At the RPBE + harmonic transition-state theory on rescaled r2SCAN geometries and vibrations level, Pᵢ diffusion in tantalum disilicide [P6₂22] (via kick-out of Si by P, along the fastest direction [001], p(PH₃) = p(H₂) = 1 bar, assuming a dilute solution and no compound formation) (remark: not checked against measurements; one saddle of the network is mostly a move of host atoms, with an assumed prefactor) shows a log10 P (permeability in atoms/m/s, T = 100 °C) of -41.5, a log10 P (permeability in atoms/m/s, T = 400 °C) of -13.0 and a log10 P (permeability in atoms/m/s, T = 800 °C) of 0.4.
At the r2SCAN + harmonic transition-state theory level, P migration by the interstitial mechanism in Ni2Si [Pnma] (at rest P takes a site of Si and pushes that atom out, in the fastest direction, along [010], under 1 bar each of PH3 and H2, as if the solution stayed dilute and no compound formed) (remark: not checked against measurements; the lowest interstitial has a host atom off its site, which may take a high barrier to reach; in the undisturbed crystal it would dissolve less, bind to vacancies more strongly and perhaps move faster; the small cell strains the saddle, raising its energy; reaching this path from the most stable site may cost more) shows a log10 P (permeability in atoms/m/s, T = 100 °C) of -32.3, a log10 P (permeability in atoms/m/s, T = 400 °C) of -7.7 and a log10 P (permeability in atoms/m/s, T = 800 °C) of 3.9.
According to RPBE + harmonic transition-state theory on rescaled r2SCAN geometries and vibrations, P migration by the interstitial mechanism in TiC [Fm-3m] (at rest P takes a site of C and pushes that atom out, under 1 bar each of PH3 and H2, as if the solution stayed dilute and no compound formed) (remark: not checked against measurements; the lowest interstitial has a host atom off its site, which may take a high barrier to reach; in the undisturbed crystal it would dissolve less, bind to vacancies more strongly and perhaps move faster; a lower path may have been missed; reaching this path from the most stable site may cost more) has a log10 P (permeability in atoms/m/s, T = 100 °C) of -76.3, a log10 P (permeability in atoms/m/s, T = 400 °C) of -32.0 and a log10 P (permeability in atoms/m/s, T = 800 °C) of -11.3.
According to r2SCAN + harmonic transition-state theory, O migration by the interstitial mechanism in MoN [Pnma] (at rest O takes a site of N and pushes that atom out, in the fastest direction, along [010], under 1 bar each of H2O and H2, as if the solution stayed dilute and no compound formed) (remark: not checked against measurements; the defect's cell may have distorted, which slightly raises its energy; the lowest interstitial has a host atom off its site, which may take a high barrier to reach; in the undisturbed crystal it would dissolve less, bind to vacancies much more strongly and perhaps move faster; the small cell strains the saddle, raising its energy; one saddle of the network is mostly a move of host atoms, with an assumed prefactor; one hop wasn't confirmed by a DFT saddle, so a barrier may be higher; a lower path may have been missed; reaching this path from the most stable site may cost more) has a log10 P (permeability in atoms/m/s, T = 100 °C) of -57.5, a log10 P (permeability in atoms/m/s, T = 400 °C) of -23.0 and a log10 P (permeability in atoms/m/s, T = 800 °C) of -6.8.
At the r2SCAN+rVV10 + harmonic transition-state theory on rescaled r2SCAN geometries and vibrations level, Cl migration by the interstitial mechanism in Ti2AlN [P63/mmc] (in the fastest direction, within the (001) plane, under 1 bar of Cl2, as if the solution stayed dilute and no compound formed) (remark: not checked against measurements; one saddle of the network is mostly a move of host atoms, with an assumed prefactor) shows a log10 P (permeability in atoms/m/s, T = 100 °C) of -27.1, a log10 P (permeability in atoms/m/s, T = 400 °C) of -7.3 and a log10 P (permeability in atoms/m/s, T = 800 °C) of 2.0.
According to PBEsol + harmonic transition-state theory on rescaled r2SCAN geometries and vibrations, Brᵢ diffusion in ruthenium monosilicide [Pm-3m] (kick-out path with Br replacing Si, in 1 bar HBr + 1 bar H₂, treated as a dilute solid solution with no compound precipitation) (remark: not checked against measurements; the small cell strains the interstitial, raising its energy; the small cell strains the saddle, raising its energy; one saddle of the network is mostly a move of host atoms, with an assumed prefactor; the barrier differs much at the rougher settings that chose the path) has a log10 P (permeability in atoms/m/s, T = 100 °C) of -143.7, a log10 P (permeability in atoms/m/s, T = 400 °C) of -72.0 and a log10 P (permeability in atoms/m/s, T = 800 °C) of -38.7.
According to PBEsol + harmonic transition-state theory on rescaled r2SCAN geometries and vibrations, Clᵢ diffusion in cobalt monosilicide [P2₁3] (HCl and H₂ partial pressures of 1 bar each, dilute-solution approximation, compound formation neglected) (remark: not checked against measurements; the small cell strains the interstitial, raising its energy; the small cell strains the saddle, raising its energy; one saddle of the network is mostly a move of host atoms, with an assumed prefactor; an unconverged hop may be higher; a lower path may have been missed) has a log10 P (permeability in atoms/m/s, T = 100 °C) of -116.9, a log10 P (permeability in atoms/m/s, T = 400 °C) of -57.6 and a log10 P (permeability in atoms/m/s, T = 800 °C) of -30.0.
At the r2SCAN+rVV10 + harmonic transition-state theory on rescaled r2SCAN geometries and vibrations level, Arᵢ diffusion in titanium disilicide [Fddd] (at rest Ar takes a site of Si and pushes that atom out, with a the shortest axis and c the longest, in the fastest direction, along [001], under 1 bar of Ar, as if the solution stayed dilute and no compound formed) (remark: not checked against measurements; the small cell strains the interstitial, raising its energy; the small cell strains the saddle, raising its energy; one saddle of the network is mostly a move of host atoms, with an assumed prefactor; an unconverged hop may be higher; a lower path may have been missed) shows a log10 P (permeability in atoms/m/s, T = 100 °C) of -112.3, a log10 P (permeability in atoms/m/s, T = 400 °C) of -55.7 and a log10 P (permeability in atoms/m/s, T = 800 °C) of -29.4.